wurtzite AlN (P63mc), Sb on N's site, charge -1, spin 1/2, about Cs symmetry, nucleus: Al with 4 N at 1.90 to 1.94 Å, 3.24 Å from the atom with the most spin
functional: HSE06
remark: the isotropic part lacks core polarization
²⁷Al Fermi contact coupling A_iso: 40.1 MHz
²⁷Al anisotropic hyperfine constant b (A∥ = a + 2b): 1.15 MHz